Simulation summary

Within PET-MAD-S 1.6 (machine-learned potential), a 2D sheet of PbZnTe2 (-0.5% biaxial strain in its plane) is found to have a softest optical mode frequency at q = 0 (negative if unstable) of 22.17 1/cm.
Within r²SCAN, Zn2HfGeO6 (R3) (remark: doubtful: it includes the strain energy of another functional's geometry) is found to have a formation energy of -2.28 eV per atom.